Simulation summary

* Mg3ZnCd2S3Se3 (Cm), uniaxially strained by -3% along [010]: PBE electron effective mass 0.17 electron masses
* Sc5In2N7 (I4/mmm), -2% (110) biaxial strain: r2SCAN electron effective mass 0.29 electron masses
* Sc2GeSb2Se7 (P-3m1): rev-vdW-DF2 electron effective mass 0.29 electron masses
* ScInAlN3 (Imm2): r2SCAN electron effective mass 0.56 electron masses
* AlB5N6 (Amm2): rev-vdW-DF2 electron effective mass 0.64 electron masses
* Ba2SrTi3O9 (Amm2): PBE electron effective mass 0.82 electron masses
* ordered Hf0.5Zr0.5O2 (R-3m), in the unit cell of HfTiO4: PBEsol electron effective mass 0.73 electron masses
* LiCu7O4 (C2/m): PBEsol electron effective mass 2.67 electron masses
* ordered Mg0.25Cd0.25Zn0.5O (Amm2): MS2 electron effective mass 0.18 electron masses
* titanium dioxide (I41/amd), in the unit cell of HfO2: LDA (VWN) electron effective mass 0.72 electron masses; vs measured: unstrained TiO2 (anatase, I41/amd): electron mass 1 m_e (single crystal)
* ordered Ba0.5Sr0.5Cl2 (P4/mmm): LDA electron effective mass 0.39 electron masses
* LiC (Immm), -0.75% (100) biaxial strain: PBEsol electron effective mass 0.56 electron masses
* tetragonal Ruddlesden-Popper Sr3Hf2O7 (I4/mmm), +2.4% uniaxial strain along [110]: PBE electron effective mass 0.52 electron masses
* Ca2TiSnO6 (Pmm2): PBE (remark: doubtful) electron effective mass 0.71 electron masses
* HfNF (F-43m): PBE+U electron effective mass 1.17 electron masses
* ordered W0.75Mo0.25O3 (P4), -1.2% (100) biaxial strain: AM05 electron effective mass 0.22 electron masses
* Pb3Ti2SnO9 (Cm): BLYP electron effective mass 1.13 electron masses
* NaBiHf2O6 (P4mm): mBJ electron effective mass 1.05 electron masses
* Ga2Al4As3Sb3 (Cm), (100)-plane biaxial strain: +1.5%, cell clamped out of plane: PBE+D3(BJ) electron effective mass 0.06 electron masses
* rhombohedral aluminum carbide, +4.5% (0001) biaxial strain: PBEsol electron effective mass 0.30 electron masses
* Cu3NbSe2S2 (Cmm2), +1% (001) biaxial strain: LDA electron effective mass 1.06 electron masses
* Sc2AlN3 (Immm): mBJ electron effective mass 0.43 electron masses
* YScIn2N4 (Pmm2), uniaxially strained by +0.8% along [100]: mBJ electron effective mass 0.27 electron masses
* ferroelectric orthorhombic zirconium dioxide: r2SCAN (remark: doubtful) electron effective mass 1.90 electron masses
* GeSiAs2O (Cc), -3.6% biaxial strain in the (100) plane: LDA electron effective mass 0.29 electron masses
* CsKAgScCl6 (P4/nmm): PBE (remark: doubtful) electron effective mass 2.80 electron masses
* K2ZnH2Br2 (P4/mmm): r2SCAN+D3(BJ) electron effective mass 0.53 electron masses
* Ca2H3AsO6 (P-62m): r2SCAN+D3(BJ)-ATM electron effective mass 0.58 electron masses
* In2GeSiO7 (Cm), +1.2% (001) biaxial strain: PBE electron effective mass 0.28 electron masses
* 4H-SiC (P63mc): PBEsol electron effective mass 0.35 electron masses; vs measured: electron mass 0.36 m_e (4H, conductivity)
* potassium tetrafluoroaluminate (I-4m2), in the unit cell of KGaF4: SCAN electron effective mass 0.58 electron masses
* ordered Ga0.75Al0.25P (Amm2), (001)-plane biaxial strain: +2%, cell clamped out of plane: PBEsol+D3 (remark: doubtful) electron effective mass 0.20 electron masses